DFT results

| Compound | Space group | System | Method | Remark | Result | observed |
|---|---|---|---|---|---|---|
| SrCuO2 | No. 63 | Y-on-Sr substitution (Y_Sr), 1 out of 8 | hybrid DFT (HSE06) | doubtful: it includes the strain energy of another functional's geometry | substitution energy -1.81 eV | - |
| MoSi2-type Ti2Pd | I4/mmm | (101) surface, 14.7 Å film | DFT-LDA | - | density of states within about 0.2 eV of the Fermi level 0.956 states/eV per atom | - |
| SiO2 | P1 | neutral Fe interstitial, 48-atom cell | DD-PBE0 | doubtful | calculated widest gap near the Fermi level 4.636 eV | undoped SiO2 (α-quartz, P3121): band gap = 8.9 eV |
| Cs4Cu3NiAs4 | No. 1 | - | r2SCAN+rVV10 | - | net magnetic moment 0.13 μB per atom | - |
| TlMnAsI6(11-20) surface | No. 149 | 14.6 Å thick film | DFT (PBEsol) | - | net magnetic moment 0.56 μB per atom | - |
| MoNi4 | I4/m | (101) surface, 8.9 Å film | r2SCAN+SOC | doubtful: it includes the strain energy of another functional's geometry | surface energy 3.00 J/m² | - |
| TiIrGa5 | No. 123 | - | DFT (r2SCAN) | - | lattice constant a 4.163 Å; lattice constant c 6.522 Å | - |
| Pb3Cd2S5 | No. 12 | Ga-on-Pb substitution (Ga_Pb) (site 1 of 2), 1 out of 9 | hybrid DFT (HSE06) | - | calculated widest gap near the Fermi level 1.050 eV; calculated gap between filled and empty levels 0.000 eV | - |
| YScInAl | No. 216 | - | hybrid DFT (HSE06) | doubtful: it includes the strain energy of another functional's geometry | formation energy -0.48 eV per atom | - |
| Ba2BiSb3O8 | No. 8 | - | r2SCAN+D3(BJ) | - | formation energy -2.02 eV per atom | - |
| Mg4Bi3 | No. 220 | - | r2SCAN+SOC | - | formation energy -0.21 eV per atom | - |
| Na3Tl2Br5(100) surface | No. 12 | 6.3 Å thick film | r2SCAN+SOC | doubtful: it includes the strain energy of another functional's geometry | surface energy 0.23 J/m² | - |
| In6AlSb7 | No. 44 | - | DFT (r2SCAN) | - | lattice constant a 4.599 Å; lattice constant b 32.18 Å; lattice constant c 6.492 Å | - |
| Sr4GeTeI2 | No. 10 | As-on-Ge substitution (As_Ge), 1 out of 4 | hybrid DFT (HSE06) | - | calculated widest gap near the Fermi level 0.689 eV; calculated gap between filled and empty levels 0.000 eV | - |
| La2Pd4As3Te | No. 21 | Si-on-As substitution (Si_As) (5-fold site), 1 out of 9 | DFT (PBEsol) | - | density of states within about 0.4 eV of the Fermi level 0.433 states/eV per atom | - |
| TaSiTe | No. 129 | - | N12 | - | density of states within about 0.4 eV of the Fermi level 0.448 states/eV per atom | - |